Simulation summary

Y2H2SOSe2 (space group Pm)
functional: mTASK
remark: doubtful
direction-averaged hole mass m$_{h}$ (harmonic mean): 0.718 m₀

Sb4SSeTe4 (space group Cm)
functional: rVV10
remark: doubtful: the gap is so narrow that the bands may be inverted
direction-averaged hole mass m$_{h}$ (harmonic mean): 0.207 m₀

orthorhombic Al$_{2}$Ga$_{3}$AsSb$_{4}$ (space group Imm2)
functional: optB88-vdW
remark: doubtful: the gap is so narrow that the bands may be inverted
direction-averaged hole mass m$_{h}$ (harmonic mean): 0.066 m₀

Ca3BSbO3 (space group P63/mmc)
functional: LDA
direction-averaged hole mass m$_{h}$ (harmonic mean): 0.591 m₀

tetragonal CdMgSi$_{2}$P$_{4}$ (space group I$\bar{4}$)
functional: LDA
direction-averaged hole mass m$_{h}$ (harmonic mean): 0.340 m₀

monoclinic ordered In$_{0.5}$Al$_{0.5}$Te (space group C2/m)
functional: LDA
direction-averaged hole mass m$_{h}$ (harmonic mean): 0.747 m₀

RbCdP (space group P63/mmc)
functional: r2SCAN
direction-averaged hole mass m$_{h}$ (harmonic mean): 0.130 m₀

cubic TlK$_{3}$F$_{4}$ (space group Pm$\bar{3}$m)
functional: r²SCAN-L
direction-averaged hole mass m$_{h}$ (harmonic mean): 0.597 m₀

rhombohedral TlCs$_{3}$F$_{4}$ (space group R3m)
functional: r2SCAN
direction-averaged hole mass m$_{h}$ (harmonic mean): 1.321 m₀

FrCsKLaI6 (space group F-43m)
functional: PBEsol
remark: doubtful
direction-averaged hole mass m$_{h}$ (harmonic mean): 1.304 m₀

tetragonal TiZrBa$_{2}$N$_{4}$ (space group I$\bar{4}$)
functional: mBJ
direction-averaged hole mass m$_{h}$ (harmonic mean): 0.878 m₀

rhombohedral Zn$_{2}$Pb$_{2}$CdSe$_{5}$ (space group R3m)
functional: PBEsol
direction-averaged hole mass m$_{h}$ (harmonic mean): 0.538 m₀